Y4CSeS (#74) by DFT-r2SCAN => N(E) within ~0.4 eV of EF 0.495 states/eV per atom
MoNb6Au (#38) by optB86b-vdW => N(E) within ~0.2 eV of EF 0.856 states/eV per atom
Ti5Fe4Au (#123) by DFT-r2SCAN => V/N 13.5 Å3/atom
Ni3Al5 (#12), +3% isotropic strain within the (001) plane by DFT-PBEsol => N(E) within ~0.2 eV of EF 0.332 states/eV per atom, energy relative to the unstrained structure 11.30 meV atom⁻¹, mean in-plane stress σ∥ (positive = tensile) 4.517 GPa
CsK2TlCl4 (P2/m), +1.5% biaxial strain in the (010) plane by DFT (LDA) => CBM effective mass 0.63 m₀
La2Pd3PtAgGa3 (Cm), -3% biaxial strain in the (001) plane, other dimensions held by DFT-HSE06 => N(E) within ~0.4 eV of EF 0.381 states/eV per atom
murdochite-type Mg6MnO8, [001] axis strained uniaxially by +1% by DFT-r2SCAN => highest spin magnetic moment among all atomic sites 2.663 μB
Rb4CdAs2 (R-3m), on the lattice of K4CdAs2 by GW (G0W0@HSE06) => theoretical band gap 1.80 eV
MnNi5Ga6 (#71) by PBEsol+DMFT (remark: not the ground state) => largest screened d-shell local moment in the paramagnetic phase 1.724 μB, highest instantaneous on-site magnetic moment of the d electrons 2.469 μB, effective mass enhancement 2.420
MgTiCl6 (#148) by DFT-HSE06 => incompressibility 23 GPa
Zr3IrCoNiAl3 (#190) by mBEEF => V/N 16.0 Å3/atom
ScAgCu2F8 (#82), ε_biax = +3.6% in the (001) plane, all other strains zero by r2SCAN+D3(BJ)-ATM => total magnetic moment per atom 0.17 μB/atom